Computed values

r²SCAN gives BaPbCl4 (space group I41/amd) a cell volume per atom of 30.7 A^3/atom.
HSE predicts that TlBiTi2O6 (space group R3m) has a cell volume per atom of 13.0 A^3/atom.